Ag$_4$Cu(101) surface [I4/m], film 10.0 angstroms in thickness | PBEsol | surface energy 1.32 J/m²
delafossite cuprous aluminate(11-20) surface [R-3m], film 7.1 angstroms in thickness | rigid-ion Morse (force field) | surface energy 1.53 J/m²
Cd$_4$MnS$_4$Se(100) surface [I-4], film 13.8 angstroms in thickness | PBEsol | surface energy 0.75 J/m²
NaAsS2 [C2/c], (001) surface, 13.7 Å film | HSE03 (remark: doubtful: it includes the strain energy of another functional's geometry) | surface energy 0.10 J/m²